DFT results

Experiment gives LaGdCuO4 (I4/mmm) an optical gap of 1.8 eV (single crystal, in the basal plane, 290 K, charge-transfer exciton absorption peak energy, reflectivity). We ran r2SCAN on LaGdCuO4 [I4mm] and found that its calculated minimum direct energy gap is 0.82 eV.
When trigonal GdN2NbS [P3m1, trigonal] is calculated with PBE, the calculated minimum direct energy gap is 0.97 eV.
When tetragonal sodium lanthanum tantalum oxide (NaLaTa2O7) [I-4m2, tetragonal] is calculated with HSE06, the calculated minimum direct energy gap is 4.13 eV, the mass per unit volume is 6.53 g/cm3 and the energy above the convex hull of competing phases is 45 meV atom⁻¹.
We ran PBE on CsPaO3 [Pm-3m] and found that its calculated minimum direct energy gap is 2.97 eV.
When PbCdSe2 [Pnma] is calculated with r²SCAN+rVV10, the calculated minimum direct energy gap is 2.07 eV.
We ran HSE06 on chalcopyrite As2BeSn [I-42d, tetragonal] and found that its calculated minimum direct energy gap is 1.53 eV and its mass per unit volume is 5.21 g/cm3.
We ran r2SCAN on rhombohedral CaO4U and found that its calculated minimum direct energy gap is 2.76 eV.
We ran HSE06 on tetragonal sodium yttrium copper oxide (NaYCu2O4) [P4/mmm, tetragonal] and found that its calculated minimum direct energy gap is 3.25 eV.